DFT results

[DFT (LDA)] FPSbTl (space group #160), substitutional As on the Sb site (As_Sb), on 1 of 7 sublattice sites: calculated widest DOS gap near the Fermi level EF = 0.524 eV, calculated electronic gap between occupied and empty levels = 0.524 eV
[DFT-PBEsol] Co9MoNbTa (space group #160): mean density of states in a window of roughly ±0.4 eV centred on EF = 0.987 states/eV per atom, mixing energy relative to Ta2MoCo9 and Nb2MoCo9 in the R3m structure = 0.199 meV atom⁻¹
[PBE0@PBE] magnesium monoxide (MgO): calculated widest DOS gap near the Fermi level EF = 7.328 eV, calculated electronic gap between occupied and empty levels = 7.328 eV; vs experiment: band gap = 7.7 eV (rock salt)
[DFT-PBE] Al6SbP2As3 (space group Cm): crystal density = 3.346 g/cm3, mean NN distance = 2.444 Å, unit cell dimension a = 7.023 Å, b-axis length = 12.17 Å, length of lattice vector c = 7.019 Å, lattice angle β of the conventional cell = 109.4 deg
[DFT-PBE] perovskite potassium trifluoronickelate, neutral F vacancy (V_F), 40-atom simulation cell (remark: doubtful: the cell isn't fully relaxed): total spin moment per cell = 1 μB, maximum spin magnetic moment on a single atom = 1.568 μB
[rev-vdW-DF2] HfSe8TiZr2 (space group #10), nanosheet, 2 monolayers: cleavage energy = 0.3 J m⁻²
[DFT-PBE] GePb (110) (space group #216), 11.4 Å thick film: work function φ = 4.3 eV
[DFT-PBE] InAs, (110) film, about 13 Å thick, with P for the outermost As: calculated smallest valence-to-conduction band gap at the same k-point = 0.488 eV